When a single absorbed water molecule (intact H₂O or 2 OH) in bulk amorphous Ga-Zn oxide, Ga:Zn = 5:1 (at a site beside a void where it rests at charge 0 as a whole molecule, with O bonded to Ga at 2.05 Å) is calculated with HSE06 hybrid DFT (remark: a learned potential made the glass; not checked against measurements, and a related check on crystals missed; one site in one model; includes a lasting rearrangement of the glass), the ΔE(molecule → 2 OH) is 0.44 eV.